Simulation summary

Compound & Symmetry & System & Theory & Remark & Result & measured \\
\hline
Ti$_3$Pt & No. 194 & - & PBEsol & doubtful: the cell is unstable against strain in DFT & elastic constant C$_{11}$ 70.44 GPa; elastic constant C$_{12}$ 325.3 GPa; elastic constant C$_{13}$ 109.5 GPa; elastic constant C$_{33}$ 249.9 GPa; elastic constant C$_{44}$ 24.99 GPa & - \\
PtNiS4 & P2/m & - & r2SCAN+D3(BJ) & - & b 3.454 angstrom; c 5.975 angstrom; density 6.184 g/cm3; mean nearest-neighbour distance 2.293 angstrom; conventional unit cell angle β 90.16 ° & - \\
YHCl$_2$ & No. 194 & - & optB88-vdW & - & elastic constant C$_{13}$ 9.24 GPa; elastic constant C$_{33}$ 33.44 GPa; elastic constant C$_{44}$ 8.03 GPa; VRH Poisson's ratio 0.247 & - \\
LaAs2 & P21/m & - & MACE-MPA-0 (machine-learned potential) & - & ΔE$_f$ -1.00 eV atom⁻¹ & - \\
In$_3$P$_2$As & No. 44 & - & PBEsol & - & modulus of rigidity (Hill average) 30.33 GPa; E$_{VRH}$ 78.36 GPa; VRH Poisson's ratio 0.292; empirically estimated Vickers hardness 4.579 GPa; speed of sound (longitudinal, polycrystalline) 4.514 km s⁻¹ & - \\
chalcopyrite AgAlS2 & I-42d & at 1 GPa & r2SCAN+D3(BJ) & - & lowest zone-centre optic mode frequency (negative when imaginary) 31.23 cm⁻¹; ⟨ε$_∞$⟩ 5.324; mean long-wavelength refractive index 2.307; double refraction (n$_e$ − n$_o$) -0.082 & AgAlS2 (chalcopyrite, I-42d) at ambient pressure: refractive index 2.3 \\
LaCu$_2$Ni$_3$ & No. 191 & - & PBEsol & - & DOS within ~0.2 eV of E$_F$ 0.584 states/eV per atom & - \\
HfSnGe$_2$O$_8$ & No. 12 & - & PET-OMAD-S (machine-learned potential) & - & lowest zone-centre optic mode frequency (negative when imaginary) 89.38 cm⁻¹; average lattice thermal conductivity at 300 K 15.34 W/m·K; direction-averaged lattice contribution to the thermal conductivity at 300 K with every element isotopically pure 15.64 W/m·K & - \\